First-principles data

YAl3O6 [C2/m], -3.6% biaxial strain in the (001) plane, other dimensions held
functional: r²SCAN
mean in-plane stress σ∥ (positive = tensile): -17.95 GPa

ordered Ge2.5Si0.5N4 [F-43m]
functional: PBE
incompressibility: 228 GPa

Pt2LaZn [P4/mmm]
functional: PET-OMat-S (machine-learned potential)
ΔHf: -0.7 eV atom⁻¹

ScBi2FeO6 [R3], -2% biaxial strain in the (0001) plane
functional: PBE
cell volume per atom: 13 Å³/atom

TiFeCoNi [Pmm2], on the lattice of MnFeCoNi
functional: r²SCAN
remark: doubtful
electronic density of states near the Fermi level (within about 0.2 eV): 0.820 states/eV per atom
average vF: 3.221 10⁵ m/s
spin polarization near the Fermi level: -43.02 %
largest atomic spin magnetic moment: 2.363 μB

GeSe (germanium(II) selenide), isolated sheet
functional: HSE06
VBM depth below vacuum: 4.4 eV

Ba3B2N4 [P212121], +1.6% biaxial strain in the (001) plane
functional: PBEsol
remark: doubtful
average electron effective mass: 2.47 m₀

ThGa [Cmcm]
functional: PBEsol
electronic density of states near the Fermi level (within about 0.2 eV): 0.880 states/eV per atom
average vF: 3.832 10⁵ m/s
G_Hill: 44.30 GPa
E_VRH: 113.2 GPa
polycrystalline Poisson's ratio ν (Hill average): 0.277
vL (polycrystal): 3.767 km s⁻¹

Cu2ScAlO4 [C2/m], -0.5% uniaxial strain along [010]
functional: r²SCAN
unit-cell parameter a: 11.47 angstrom
unit-cell edge length b: 3.015 angstrom
cell parameter along the c axis: 5.307 angstrom
density ρ: 4.814 g/cc
nearest-neighbor distance averaged over all atoms: 1.882 angstrom
shortest bond length from Cu to its first coordination sphere: 1.845 angstrom

ordered Ga0.5Al0.5P [P3m1]
functional: r²SCAN
lowest optical-branch frequency at the BZ center (negative for an imaginary mode): 96.88 1/cm

GdYN2 [P-6m2], at 15 GPa
functional: HSEsol
largest atomic spin magnetic moment: 6.837 μB

ordered GeS0.5Se0.5 [P4/nmm]
functional: PBEsol
density ρ: 5.242 g/cc
nearest-neighbor distance averaged over all atoms: 2.671 angstrom
unit-cell parameter a: 3.862 angstrom
cell parameter along the c axis: 10.89 angstrom
avg. NN distance at the Ge site (6 neighbors): 2.728 angstrom